Calculated properties

[r2SCAN+rVV10] C7H3BrFNO3 (space group P21): electron density-of-states effective mass = 9.2 m_0, effective DOS Nc (T = 300 K) = 7e+20 cm⁻³, energy separation between the two lowest conduction bands = 0.00 eV, hole effective mass mp* = 7.1 m_0, hole density-of-states effective mass = 5.9 m_0, VB effective density of states at 300 K = 3.6e+20 cm⁻³
[DFT-r2SCAN] Ba3WO6 (space group P1): electron density-of-states effective mass = 2.6 m_0, effective DOS Nc (T = 300 K) = 1e+20 cm⁻³, energy separation between the two lowest conduction bands = 0.04 eV, hole density-of-states effective mass = 17 m_0, VB effective density of states at 300 K = 1.8e+21 cm⁻³, ΔE(VB1–VB2) = 0.00 eV
[r2SCAN+rVV10] LaSb3S6 (space group P21/m): electron density-of-states effective mass = 0.83 m_0, effective DOS Nc (T = 300 K) = 1.9e+19 cm⁻³, energy separation between the two lowest conduction bands = 0.38 eV, hole effective mass mp* = 1.4 m_0, hole density-of-states effective mass = 1.9 m_0, VB effective density of states at 300 K = 6.7e+19 cm⁻³
[r2SCAN+rVV10] Cs3KBi2O5 (space group Cm): electron density-of-states effective mass = 4.0 m_0, effective DOS Nc (T = 300 K) = 2e+20 cm⁻³, energy separation between the two lowest conduction bands = 0.15 eV, hole effective mass mp* = 7.6 m_0, hole density-of-states effective mass = 6.0 m_0, VB effective density of states at 300 K = 3.7e+20 cm⁻³
[DFT-r2SCAN] Ag6AtCl5 (space group C2/m): electron density-of-states effective mass = 0.24 m_0, effective DOS Nc (T = 300 K) = 2.9e+18 cm⁻³, energy separation between the two lowest conduction bands = 2.73 eV, hole effective mass mp* = 0.96 m_0, hole density-of-states effective mass = 2.0 m_0, VB effective density of states at 300 K = 7e+19 cm⁻³
[r2SCAN+rVV10] C6H3ClN2O5 (space group P21): electron density-of-states effective mass = 7.1 m_0, effective DOS Nc (T = 300 K) = 4.7e+20 cm⁻³, energy separation between the two lowest conduction bands = 0.00 eV, hole effective mass mp* = 2.0 m_0, hole density-of-states effective mass = 3.7 m_0, VB effective density of states at 300 K = 1.8e+20 cm⁻³
[DFT-r2SCAN] Re2SrBa3N6 (space group P-3m1): electron density-of-states effective mass = 6.6 m_0, effective DOS Nc (T = 300 K) = 4.2e+20 cm⁻³, energy separation between the two lowest conduction bands = 0.00 eV, hole effective mass mp* = 1.8 m_0, hole density-of-states effective mass = 2.0 m_0, VB effective density of states at 300 K = 7.1e+19 cm⁻³
[DFT-r2SCAN] Tm10S19 (space group P42/n): electron density-of-states effective mass = 0.40 m_0, effective DOS Nc (T = 300 K) = 6.4e+18 cm⁻³, energy separation between the two lowest conduction bands = 0.33 eV, hole effective mass mp* = 1.3 m_0, hole density-of-states effective mass = 4.4 m_0, VB effective density of states at 300 K = 2.3e+20 cm⁻³
[DFT-r2SCAN] V2FrSbO8 (space group P-3): electron density-of-states effective mass = 6.1 m_0, effective DOS Nc (T = 300 K) = 3.8e+20 cm⁻³, energy separation between the two lowest conduction bands = 0.55 eV, hole effective mass mp* = 8.7 m_0, hole density-of-states effective mass = 18 m_0, VB effective density of states at 300 K = 1.9e+21 cm⁻³
[DFT-r2SCAN] K3NaCu2P2 (space group Pm): electron density-of-states effective mass = 0.52 m_0, effective DOS Nc (T = 300 K) = 9.5e+18 cm⁻³, energy separation between the two lowest conduction bands = 0.42 eV, hole effective mass mp* = 2.2 m_0, hole density-of-states effective mass = 2.2 m_0, VB effective density of states at 300 K = 8.2e+19 cm⁻³
[DFT-r2SCAN] GaInF6 (space group P-31c): electron density-of-states effective mass = 0.50 m_0, effective DOS Nc (T = 300 K) = 8.8e+18 cm⁻³, energy separation between the two lowest conduction bands = 1.79 eV, hole effective mass mp* = 12 m_0, hole density-of-states effective mass = 14 m_0, VB effective density of states at 300 K = 1.3e+21 cm⁻³
[DFT-r2SCAN] ZrMnSr2S5 (space group Cmc21): electron density-of-states effective mass = 1.2 m_0, effective DOS Nc (T = 300 K) = 3.3e+19 cm⁻³, E(next same-spin CB) − E(lowest CB) = 0.16 eV, hole effective mass mp* = 5.2 m_0, hole density-of-states effective mass = 6.5 m_0, VB effective density of states at 300 K = 4.2e+20 cm⁻³
[DFT-r2SCAN] CdO (space group I4/m): electron density-of-states effective mass = 0.18 m_0, effective DOS Nc (T = 300 K) = 1.8e+18 cm⁻³, energy separation between the two lowest conduction bands = 4.31 eV, hole effective mass mp* = 1.7 m_0, hole density-of-states effective mass = 3.2 m_0, VB effective density of states at 300 K = 1.4e+20 cm⁻³
[r2SCAN+rVV10] CuSm2CsSe4 (space group Cmcm): electron density-of-states effective mass = 0.77 m_0, effective DOS Nc (T = 300 K) = 1.7e+19 cm⁻³, energy separation between the two lowest conduction bands = 0.00 eV, hole effective mass mp* = 1.1 m_0, hole density-of-states effective mass = 1.2 m_0, VB effective density of states at 300 K = 3.1e+19 cm⁻³
[r2SCAN+rVV10] Ga2Ba3Sb4 (space group C2/c): electron density-of-states effective mass = 0.87 m_0, effective DOS Nc (T = 300 K) = 2.1e+19 cm⁻³, energy separation between the two lowest conduction bands = 0.01 eV, hole effective mass mp* = 0.34 m_0, hole density-of-states effective mass = 0.41 m_0, VB effective density of states at 300 K = 6.5e+18 cm⁻³
[DFT-r2SCAN] MgLa4Si3O13 (space group P63): electron density-of-states effective mass = 0.93 m_0, effective DOS Nc (T = 300 K) = 2.2e+19 cm⁻³, energy separation between the two lowest conduction bands = 0.21 eV, hole effective mass mp* = 6.2 m_0, hole density-of-states effective mass = 9.1 m_0, VB effective density of states at 300 K = 6.9e+20 cm⁻³
[r2SCAN+rVV10] Ca4AsI5 (space group C2/m): electron density-of-states effective mass = 1.4 m_0, effective DOS Nc (T = 300 K) = 4e+19 cm⁻³, energy separation between the two lowest conduction bands = 0.35 eV, hole effective mass mp* = 1.1 m_0, hole density-of-states effective mass = 2.0 m_0, VB effective density of states at 300 K = 7.3e+19 cm⁻³
[r2SCAN+rVV10] Tl5PS4Cl2 (space group Amm2): electron density-of-states effective mass = 0.45 m_0, effective DOS Nc (T = 300 K) = 7.6e+18 cm⁻³, energy separation between the two lowest conduction bands = 0.83 eV, hole effective mass mp* = 0.74 m_0, hole density-of-states effective mass = 0.80 m_0, VB effective density of states at 300 K = 1.8e+19 cm⁻³
[r2SCAN+rVV10] C3H2AgN3O3 (space group P21/c): electron density-of-states effective mass = 2.8 m_0, effective DOS Nc (T = 300 K) = 1.2e+20 cm⁻³, energy separation between the two lowest conduction bands = 0.00 eV, hole effective mass mp* = 11 m_0, hole density-of-states effective mass = 8.6 m_0, VB effective density of states at 300 K = 6.3e+20 cm⁻³
[DFT-r2SCAN] SrHgF5 (space group C2/c): electron density-of-states effective mass = 11 m_0, effective DOS Nc (T = 300 K) = 8.7e+20 cm⁻³, E(next same-spin CB) − E(lowest CB) = 0.00 eV, hole effective mass mp* = 3.3 m_0, hole density-of-states effective mass = 7.3 m_0, VB effective density of states at 300 K = 4.9e+20 cm⁻³
[r2SCAN+rVV10] BeB2H8 (space group C2/c): electron density-of-states effective mass = 4.0 m_0, effective DOS Nc (T = 300 K) = 2e+20 cm⁻³, energy separation between the two lowest conduction bands = 0.00 eV, hole effective mass mp* = 3.5 m_0, hole density-of-states effective mass = 6.4 m_0, VB effective density of states at 300 K = 4.1e+20 cm⁻³
[r2SCAN+rVV10] VRb3Se4 (space group I-43m): electron density-of-states effective mass = 2.0 m_0, effective DOS Nc (T = 300 K) = 7.2e+19 cm⁻³, energy separation between the two lowest conduction bands = 0.00 eV, hole effective mass mp* = 1.4 m_0, hole density-of-states effective mass = 2.8 m_0, VB effective density of states at 300 K = 1.2e+20 cm⁻³
[DFT-r2SCAN] Pt3Ca2O8 (space group C2/m): electron density-of-states effective mass = 4.1 m_0, effective DOS Nc (T = 300 K) = 2.1e+20 cm⁻³, energy separation between the two lowest conduction bands = 0.37 eV, hole effective mass mp* = 5.4 m_0, hole density-of-states effective mass = 7.1 m_0, VB effective density of states at 300 K = 4.7e+20 cm⁻³
[DFT-r2SCAN] IrCa2K2O6 (space group C2/m): electron density-of-states effective mass = 18 m_0, effective DOS Nc (T = 300 K) = 1.8e+21 cm⁻³, E(next same-spin CB) − E(lowest CB) = 0.00 eV, hole effective mass mp* = 12 m_0, hole density-of-states effective mass = 15 m_0, VB effective density of states at 300 K = 1.4e+21 cm⁻³
[r2SCAN+rVV10] MgCaAsI (space group R-3m): electron density-of-states effective mass = 1.6 m_0, effective DOS Nc (T = 300 K) = 5e+19 cm⁻³, energy separation between the two lowest conduction bands = 0.47 eV, hole effective mass mp* = 1.2 m_0, hole density-of-states effective mass = 2.4 m_0, VB effective density of states at 300 K = 9.5e+19 cm⁻³
[DFT-r2SCAN] PdAg2SrF6 (space group P21/c): electron density-of-states effective mass = 14 m_0, effective DOS Nc (T = 300 K) = 1.3e+21 cm⁻³, energy separation between the two lowest conduction bands = 0.00 eV, hole effective mass mp* = 4.6 m_0, hole density-of-states effective mass = 6.4 m_0, VB effective density of states at 300 K = 4.1e+20 cm⁻³
[DFT-r2SCAN] CdRbCs2H5 (space group I4/mcm): electron density-of-states effective mass = 0.51 m_0, effective DOS Nc (T = 300 K) = 9.1e+18 cm⁻³, energy separation between the two lowest conduction bands = 0.24 eV, hole effective mass mp* = 1.0 m_0, hole density-of-states effective mass = 1.0 m_0, VB effective density of states at 300 K = 2.6e+19 cm⁻³
[r2SCAN+U] V2OF5 (space group P1): electron density-of-states effective mass = 12 m_0, effective DOS Nc (T = 300 K) = 1e+21 cm⁻³, E(next same-spin CB) − E(lowest CB) = 0.06 eV, energy separation to the opposite-spin conduction band minimum = 0.09 eV, hole effective mass mp* = 19 m_0, hole density-of-states effective mass = 11 m_0
[DFT-r2SCAN] β-Zn2BaP2: electron density-of-states effective mass = 0.37 m_0, effective DOS Nc (T = 300 K) = 5.7e+18 cm⁻³, energy separation between the two lowest conduction bands = 0.99 eV, hole effective mass mp* = 0.42 m_0, hole density-of-states effective mass = 0.52 m_0, VB effective density of states at 300 K = 9.4e+18 cm⁻³
[DFT-r2SCAN] Pb7TeO13 (space group R3m): electron density-of-states effective mass = 0.52 m_0, effective DOS Nc (T = 300 K) = 9.4e+18 cm⁻³, energy separation between the two lowest conduction bands = 0.76 eV, hole effective mass mp* = 3.6 m_0, hole density-of-states effective mass = 11 m_0, VB effective density of states at 300 K = 9e+20 cm⁻³
[r2SCAN+rVV10] In2ReH5 (space group I4mm): electron density-of-states effective mass = 0.43 m_0, effective DOS Nc (T = 300 K) = 7e+18 cm⁻³, energy separation between the two lowest conduction bands = 1.11 eV, hole effective mass mp* = 0.64 m_0, hole density-of-states effective mass = 2.3 m_0, VB effective density of states at 300 K = 8.6e+19 cm⁻³
[r2SCAN+rVV10] ThK2I6 (space group P-31m): electron density-of-states effective mass = 19 m_0, effective DOS Nc (T = 300 K) = 2.1e+21 cm⁻³, energy separation between the two lowest conduction bands = 0.03 eV, hole effective mass mp* = 1.9 m_0, hole density-of-states effective mass = 2.9 m_0, VB effective density of states at 300 K = 1.2e+20 cm⁻³